DFT results

formula & space group & case & method & result \\
\hline
hexagonal Re$_{3}$Ge & P$\bar{6}$m2 & - & a learned potential, on a structure that the potential relaxed and DFT didn't & volume after relaxation with a machine-learning interatomic potential instead of DFT 14.56 Å³/atom; E$_{f}$ (MLIP energy and geometry, not DFT-relaxed) 0.097 eV/atom; MLP-predicted formation energy with respect to competing phases for a structure relaxed by the MLP only, without DFT 105 meV/atom \\
monoclinic VMg$_{4}$O$_{5}$ & C2/c & - & r2SCAN+U & formation energy -2.9 eV/atom \\
orthorhombic MoBa$_{3}$OSe$_{4}$ & Pnma & - & r2SCAN meta-GGA & density 5.55 g cm⁻³; decomposition energy ΔE$_{d}$ (compound minus competing phases) 190 meV/atom; cohesive energy 4.63 eV/atom \\
monoclinic CoCuRbO$_{2}$ & P2$_{1}$ & - & r2SCAN+U & calculated lowest direct bandgap 0.96 eV \\
rhombohedral Ir$_{2}$ZrBa$_{4}$O$_{12}$ & R$\bar{3}$m & - & r2SCAN meta-GGA & formation energy -2.4 eV/atom \\
Cs2NiF6 & Fm-3m & - & r2SCAN+U & magnetization M 0.0 μB/atom \\
tetragonal LiB$_{5}$O$_{2}$N$_{4}$ & P$\bar{4}$m2 & - & r2SCAN meta-GGA & compression modulus 286 GPa \\
orthorhombic Gd$_{2}$LiHI$_{4}$ & Pmma & - & r2SCAN meta-GGA & G-modulus 18 GPa; modulus of elasticity 44 GPa \\
orthorhombic HfTeSe$_{4}$ & Cmc2$_{1}$ & - & r2SCAN+rVV10 & density 6.21 g cm⁻³; cohesive energy 4.09 eV/atom \\
monoclinic AgInO$_{5}$As & C2/c & - & r2SCAN+rVV10 & formation energy -1.2 eV/atom \\
orthorhombic CuLuO$_{3}$ & P2$_{1}$2$_{1}$2$_{1}$ & (010) surface & r2SCAN+U & E$_{vac}$ − E$_{F}$ 6.2 eV \\
Hf4Zr3GeO16 & I-4m2 & (001) surface & r2SCAN meta-GGA & specific surface energy 1.6 J/m^2 \\
ScTi4Mn2 & R-3m & - & r2SCAN meta-GGA & largest atomic magnetic moment 3.46 μB; saturation magnetic polarisation J$_{s}$ 0.00 T; magnitude of the spin polarisation of the Fermi-level density of states 0.00 %; E(lowest non-FM order) − E(FM) -30 meV per magnetic atom \\
rhombohedral Pd$_{12}$Co$_{3}$Ti$_{4}$Sc & R3m & double counting: fixed, bands: pbesol, kelvin: 600 & PBEsol+DMFT at 600 K with a fixed double counting & magnetic-ion contribution to the states at the poorer edge of the DMFT gap (0 if there is no gap or a wide band sets it) 0.00 % \\
orthorhombic Fe$_{2}$Mo$_{2}$GeSi & Pmc2$_{1}$ & - & r2SCAN meta-GGA & magnetization M 0.0 μB/atom \\
rhombohedral Tc$_{2}$BiKO$_{6}$ & R3 & - & r2SCAN meta-GGA & largest atomic magnetic moment 1.54 μB; saturation magnetic polarisation J$_{s}$ 0.00 T; E(lowest non-FM order) − E(FM) -224 meV per magnetic atom \\
monoclinic Nb$_{2}$TaTe$_{5}$ & C2/m & - & r2SCAN+rVV10 & density 7.85 g cm⁻³; decomposition energy ΔE$_{d}$ (compound minus competing phases) 22 meV/atom; cohesive energy 4.79 eV/atom; DOS(E$_{F}$) 0.44 per eV per atom \\
Hf2NbO6 & P21/c & no spin & r2SCAN meta-GGA & calculated energy band gap 0.0 eV \\
Mn2Pd & Pmma & - & r2SCAN meta-GGA & average volume per atom 15 Å³/atom \\
monoclinic Sn$_{3}$CrP$_{4}$ & P2/c & - & r2SCAN+rVV10 & density 5.06 g cm⁻³; decomposition energy ΔE$_{d}$ (compound minus competing phases) 180 meV/atom; cohesive energy 3.57 eV/atom; DOS(E$_{F}$) 0.28 per eV per atom \\
orthorhombic Nb$_{2}$TiCaN$_{5}$ & Cmcm & - & r2SCAN meta-GGA & formation energy -1.4 eV/atom \\
tetragonal Co$_{3}$YSi & I$\bar{4}$m2 & - & r2SCAN meta-GGA & formation energy -0.3 eV/atom \\
orthorhombic TiLaSbS$_{6}$ & Cmc2$_{1}$ & without spin polarization & r2SCAN+rVV10 & calculated energy band gap 0.9 eV \\
tetragonal Al$_{9}$Ga$_{6}$RuSc$_{16}$ & I4/mmm & - & r2SCAN meta-GGA & average volume per atom 19 Å³/atom \\
triclinic SnInNb & P$\bar{1}$ & - & r2SCAN meta-GGA & average volume per atom 23 Å³/atom \\
CrSI & Pmmn & - & r2SCAN+rVV10 fit to orders & spin-wave bandwidth (total-energy mapping method) 89 meV; Curie-Weiss temperature from energy mapping 346 K; mean-field magnetic ordering temperature from energy mapping 346 K \\
orthorhombic CrC$_{3}$O$_{6}$ & Pnnn & - & r2SCAN+U+rVV10 & average volume per atom 16 Å³/atom \\
monoclinic AlSc$_{2}$La$_{3}$O$_{9}$ & C2/c & - & SCAN & formation energy -3.8 eV/atom \\
hexagonal BeLa$_{2}$GeSiB & P6$_{3}$mc & - & DFT (PBEsol) & G-modulus 73.9 GPa; modulus of elasticity 177 GPa \\
RuIrO4 & Cmmm & - & r2SCAN+rVV10 & formation energy -1.1 eV/atom \\
monoclinic Ru$_{2}$NaK$_{2}$RbO$_{8}$ & P2$_{1}$/c & - & r2SCAN meta-GGA & density 3.99 g cm⁻³; decomposition energy ΔE$_{d}$ (compound minus competing phases) 4 meV/atom; cohesive energy 4.25 eV/atom \\
CaMgTe2 & R-3m & (21-34) surface & r2SCAN meta-GGA & specific surface energy 0.5 J/m^2 \\